DFT results

tetragonal Cd2TiO4 (space group P4322) was studied in HSE06 hybrid DFT, where its magnetic moment equals 0.00 μB/atom.
Within r2SCAN meta-GGA, trigonal InCrTeO6 (space group P321) (remark: the magnetic order is undecided) is found to have a magnetic moment of 0.11 μB/atom.
tetragonal La2ZnTi3O10 (space group I-4m2) was studied in HSE06 hybrid DFT, where its magnetic moment equals 0.00 μB/atom.
Mn2Fe3Ge (space group I41/amd) was studied in r2SCAN meta-GGA, where its magnetic moment equals 2.40 μB/atom.
Within r2SCAN meta-GGA, TaCo2B2 (space group I4/mmm) is found to have a magnetic moment of 0.00 μB/atom.
InGeS (space group R-3m) was studied in r2SCAN+rVV10, where its magnetic moment equals 0.00 μB/atom.
Within r2SCAN meta-GGA, Zr3AlC2 MAX phase (space group P63/mmc) is found to have a magnetic moment of 0.00 μB/atom.
orthorhombic Ag3Au2Sn (space group Fddd) was studied in r2SCAN meta-GGA, where its magnetic moment equals 0.00 μB/atom.
ZrMo2Al4 (space group I4/mmm) was studied in r2SCAN meta-GGA, where its magnetic moment equals 0.00 μB/atom.
Within r2SCAN0, orthorhombic Na5AlO4 (space group Pbca) is found to have a magnetic moment of 0.00 μB/atom.
Within r2SCAN+rVV10, BeP2 (space group I41/amd) is found to have a magnetic moment of 0.00 μB/atom.
Within HSE06 hybrid DFT, trigonal YCuSeS (space group P3m1) is found to have a magnetic moment of 0.00 μB/atom.
Within r2SCAN+U, cryolite-type Na3TiF6 (remark: the magnetic order is undecided) is found to have a magnetic moment of 0.10 μB/atom.
monoclinic LiNi2H3P4O14 (space group Cc) was studied in r2SCAN+U (remark: the magnetic order is undecided), where its magnetic moment equals 0.17 μB/atom.
Within r2SCAN meta-GGA, orthorhombic TbFe6Ge6 (space group Immm) (remark: 4f moments left out) is found to have a magnetic moment of 0.00 μB/atom.
Within r2SCAN+U, monoclinic Cu6Mn9O20 (space group Cm) is found to have a magnetic moment of 0.83 μB/atom.
cubic ordered Hg0.75Zn0.25S (space group P-43m) was studied in r2SCAN+rVV10, where its magnetic moment equals 0.00 μB/atom.
tetragonal Rh3ZnAl2 (space group P4/mmm) was studied in r2SCAN meta-GGA, where its magnetic moment equals 0.00 μB/atom.
orthorhombic Ca2ZnAsN (space group Fmmm) was studied in HSE06 hybrid DFT, where its magnetic moment equals 0.00 μB/atom.
Within r2SCAN meta-GGA, triclinic Cd3Ru2O9 (space group P-1) is found to have a magnetic moment of 0.00 μB/atom.
monoclinic La2Co2Ge2N (space group C2/m) was studied in r2SCAN meta-GGA (remark: the magnetic order is undecided), where its magnetic moment equals 0.34 μB/atom.
trigonal In3Se4 (space group P-3m1) was studied in r2SCAN meta-GGA, where its magnetic moment equals 0.00 μB/atom.
Within r2SCANh, anatase TiO2 is found to have a magnetic moment of 0.00 μB/atom.
Within HSE06 hybrid DFT, orthorhombic Ba2WO5 (space group Pnma) is found to have a magnetic moment of 0.00 μB/atom.
V4O9 (space group Pnma) was studied in r2SCAN+U (remark: the magnetic order is undecided), where its magnetic moment equals 0.15 μB/atom.
Within r2SCAN+rVV10, rhombohedral Mg3Al2S6 (space group R3) is found to have a magnetic moment of 0.00 μB/atom.
orthorhombic Ba5In4Te4S7 (space group Imm2) was studied in r2SCAN+rVV10, where its magnetic moment equals 0.00 μB/atom.
Within r2SCAN+rVV10, tetragonal Cs2MgSnTe4 (space group I-42m) is found to have a magnetic moment of 0.00 μB/atom.
CdAlSbS (space group Pca21) was studied in r2SCAN meta-GGA, where its magnetic moment equals 0.00 μB/atom.
Within r2SCAN+rVV10, cubic Rb2PdF6 (space group Fm-3m) is found to have a magnetic moment of 0.00 μB/atom.
Within HSE06 hybrid DFT, monoclinic Y5CuS4 (space group C2/m) is found to have a magnetic moment of 0.00 μB/atom.
monoclinic PbSnS2 (space group P21/m) was studied in r2SCAN+rVV10, where its magnetic moment equals 0.00 μB/atom.